hexagonal Mg$_{14}$CuBi (space group P$\bar{6}$m2, No. 187), substitutional Al on the Mg site ($\mathrm{Al_{Mg}}$) (next to 12 Mg), 7.14% Al by PBEsol -> DOS near E$_{F}$ (about ±0.4 eV) 0.402 states/eV per atom
tetragonal CrCo$_{5}$As (space group P4/mmm, No. 123), neutral vacant As site ($\mathrm{Va_{As}}$), 28-atom cell by HSE06 -> DOS near E$_{F}$ (about ±0.4 eV) 0.342 states/eV per atom, degree of spin polarisation around E$_{F}$ -26.48 %, net spin magnetisation per cell 42.42 μ_B, largest local spin magnetic moment μ$_{spin}$ 2.118 μ_B
orthorhombic Ca$_{4}$Pd$_{3}$Ag (space group Pmm2, No. 25) by LDA -> DOS near E$_{F}$ (about ±0.4 eV) 0.365 states/eV per atom
tetragonal LaPdGeN (space group P4/nmm, No. 129) by r2SCAN+rVV10 -> DOS near E$_{F}$ (about ±0.4 eV) 0.359 states/eV per atom
tetragonal YNiSi (space group I4$_{1}$md, No. 109), substitutional Cu on the Ni site ($\mathrm{Cu_{Ni}}$), 1 in 10 by HSE03 -> DOS near E$_{F}$ (about ±0.4 eV) 0.535 states/eV per atom
MoN (space group P63/mmc), neutral N vacancy, 32-atom cell by LDA -> DOS near E$_{F}$ (about ±0.4 eV) 0.429 states/eV per atom
tetragonal Mg$_{14}$YSc (space group P4/mmm, No. 123), substitutional In on the Mg site ($\mathrm{In_{Mg}}$) (next to 8 Mg), 3.57% In by BEEF-vdW -> DOS near E$_{F}$ (about ±0.4 eV) 0.544 states/eV per atom
tetragonal Ti$_{3}$Ir$_{4}$In (space group P4/mmm, No. 123), neutral vacant In site ($\mathrm{Va_{In}}$), 32-atom cell by r2SCAN+SOC -> DOS near E$_{F}$ (about ±0.4 eV) 0.554 states/eV per atom
Hf2Pt2Se5Te3 (space group Pm), neutral Te vacancy (site 3 of 3), 24-atom cell by r2SCAN+D3(BJ)+SOC -> DOS near E$_{F}$ (about ±0.4 eV) 0.248 states/eV per atom
tetragonal BaMg$_{6}$Sn$_{2}$ (space group P4/mmm, No. 123), substitutional Li on the Mg site ($\mathrm{Li_{Mg}}$) (14-fold site), 1 in 24 by PBEsol -> DOS near E$_{F}$ (about ±0.4 eV) 0.348 states/eV per atom
hexagonal Ti$_{2}$IrAl$_{3}$ (space group P6$_{3}$/mmc, No. 194), neutral Ir on the Ti site ($\mathrm{Ir_{Ti}}$), 36-atom cell by r2SCAN+D3(BJ)-ATM -> DOS near E$_{F}$ (about ±0.4 eV) 0.667 states/eV per atom, degree of spin polarisation around E$_{F}$ 9.64 %, net spin magnetisation per cell 5.715 μ_B, largest local spin magnetic moment μ$_{spin}$ 0.743 μ_B
tetragonal YW$_{4}$O$_{12}$ (space group I4/mmm, No. 139) by HSE06 -> DOS near E$_{F}$ (about ±0.4 eV) 0.180 states/eV per atom